Simulation summary

Ra3SrO4 [Cmmm, no. 65] was studied in HSE, where its calculated band gap equals 3.08 eV.

Within r2SCAN+rVV10, D022-Mn3Ga [I4/mmm] (-2% uniaxial strain along [001]) is found to have a calculated band gap of 0.00 eV. In the lab, unstrained Mn3Ga (tetragonal DO22, I4/mmm) shows a band gap of 0 eV (a metal, no gap).

AlGa3S6 [P1, no. 1] was studied in HSE, where its calculated band gap equals 3.09 eV.

Mg3CdO2S2 [C2, no. 5] (at the lattice parameters of Mg3ZnO2S2) was studied in r2SCAN+rVV10, where its calculated band gap equals 2.55 eV.